[LAK on r²SCAN geometries] Te-doped GaP (F-43m, 7.7×10²⁰ cm⁻³, 3.12% of P sites substituted), periodically doped with neutral impurities, r2SCAN cell parameters from before doping, excluding SOC (remark: the same calculation in HSE06 missed its lab check): computed band gap change of the undoped host at the same electron concentration in a jellium background = 0.000 eV
[TASK on r²SCAN geometries] crystalline Si3Ge (P-4m2) with 3.8×10²⁰ cm⁻³ of Bi impurities at 1.04% Si-site occupancy, ordered-alloy crystal, periodically repeated neutral dopant, C2v site next to 2 Si and 2 Ge, fixed undoped r2SCAN cell, no spin–orbit coupling (remark: the same calculation in HSE06 missed its lab check; another form is close in energy, and other methods may prefer it): computed band gap change of the undoped host at the same electron concentration in a jellium background = -0.014 eV
[LAK on r²SCAN+rVV10 geometries] 2H-MoTe2 (P63/mmc) with Ta on 4.17% of the Mo sites (5.4×10²⁰ cm⁻³), bulk layered crystal, periodic array of neutral dopants, at the undoped r2SCAN+rVV10 lattice, no spin-orbit coupling (remark: the same calculation in HSE06 missed its lab check): computed hole-induced band gap change in the pristine host (jellium model, equal carrier density) = -0.001 eV
[r²SCAN] MgZnO2 (Pmc21) with Nb on 6.25% of the Mg sites (1.3×10²¹ cm⁻³), ordered alloy, periodic array of neutral dopants, at the undoped r2SCAN lattice, no spin-orbit coupling (remark: the same calculation in HSE06 missed its lab check): computed band gap change of the undoped host at the same electron concentration in a jellium background = -0.030 eV, increase in the optical gap ΔE_g,opt (undoped host, equal electron density in jellium) = 1.085 eV, optical effective mass for the same electron doping modelled by a uniform neutralising background instead of dopants = 0.505 m0, bare free-carrier plasmon energy of the impurity-free host with the same number of added electrons in jellium = 1.90 eV
[TASK on r²SCAN geometries] α-Ga2O3 (R-3c) with Si at 3.12% of the Ga positions and a dopant density of 1.3 × 10²¹ /cm³, periodically doped with neutral impurities, r2SCAN cell parameters from before doping, excluding SOC (remark: the same calculation in HSE06 missed its lab check): computed band gap change of the undoped host at the same electron concentration in a jellium background = -0.036 eV, optical effective mass for the same electron doping modelled by a uniform neutralising background instead of dopants = 0.445 m0, bare free-carrier plasmon energy of the impurity-free host with the same number of added electrons in jellium = 2.00 eV